Simulation summary

r2SCAN+rVV10 gives orthorhombic SnCdSSe (space group Pmm2) a mean density of states in a window of roughly ±0.2 eV centred on E$_F$ of 0.184 states/eV per atom.

r2SCAN+rVV10 predicts that Ti2AuNiCu2In2 (space group P-4m2) (on the lattice of Zr2AuNiCu2In2) has a mean density of states in a window of roughly ±0.2 eV centred on E$_F$ of 0.337 states/eV per atom.

r2SCAN-L gives Sb2GaP3 (space group Immm) a mean density of states in a window of roughly ±0.2 eV centred on E$_F$ of 0.406 states/eV per atom.

SCAN gives SrPd3Cu2 (space group P6/mmm) (on the lattice of SrPd3Au2) a mean density of states in a window of roughly ±0.2 eV centred on E$_F$ of 0.360 states/eV per atom.